We ran r²SCAN on LaY₂In [Imm2] and found that its ħω_p is 2.91 eV, its Fermi-surface rms average of vF is 3.51 ×10⁵ m/s, its ρλ is 21.3 ×10⁻¹⁶ Ω m², its smallest principal plasma frequency is 2.23 eV, its maximum Drude plasma frequency is 3.58 eV and its best-axis ρλ is 15.1 ×10⁻¹⁶ Ω m². When Ni2Al2Si [Pmmn] is calculated with r²SCAN, the ħω_p is 5.81 eV, the Fermi-surface rms average of vF is 7.40 ×10⁵ m/s, the ρλ is 11.4 ×10⁻¹⁶ Ω m², the smallest principal plasma frequency is 4.28 eV, the maximum Drude plasma frequency is 6.59 eV and the best-axis ρλ is 8.96 ×10⁻¹⁶ Ω m². When LaPdIn4 [Cmcm] is calculated with r²SCAN, the ħω_p is 4.15 eV, the Fermi-surface rms average of vF is 6.92 ×10⁵ m/s, the ρλ is 21.3 ×10⁻¹⁶ Ω m², the smallest principal plasma frequency is 3.39 eV, the maximum Drude plasma frequency is 4.74 eV and the best-axis ρλ is 17.3 ×10⁻¹⁶ Ω m². When La12ZnSn3 [P4/mmm] is calculated with r²SCAN, the ħω_p is 3.15 eV, the Fermi-surface rms average of vF is 3.06 ×10⁵ m/s, the ρλ is 16.8 ×10⁻¹⁶ Ω m², the smallest principal plasma frequency is 2.90 eV, the maximum Drude plasma frequency is 3.26 eV and the best-axis ρλ is 15.7 ×10⁻¹⁶ Ω m².